First-principles data

| Compound | Case | Functional | Remark | Mean length of the stretching bonds [Å] |
|---|---|---|---|---|
| hydroxyl-terminated α-Al<sub>2</sub>O<sub>3</sub>(0001) (15.3 μ-OH/nm²) | band of the Al-O stretch of OH bonded to two Al (mixed with the motion of the slab's own bonds; one mode per cell) at the reacting site after the step O-H* + SiCl4 → O-SiCl3* + HCl, in-plane cell area of 1.4 nm² | GGA-PBEsol | the product may have lower forms | 1.814 |